Calculated properties

According to HSE06 hybrid DFT, a neutral Cd vacancy in CdGa<sub>2</sub>O<sub>4</sub> (cadmium gallium oxide) (P-42m) (28-atom cell, from the pure elements) (remark: doubtful: it includes the strain energy of another functional's geometry) has an energy of formation of 5.90 eV.